Simulation summary

At the HSE06 level, the (110) facet of potassium palladium bromide (K2PdBr4) (P4/mmm) (outermost layer half a layer of K, subsurface Br, from the bulk band edges) shows an E_vac − E_VBM of 5.61 eV.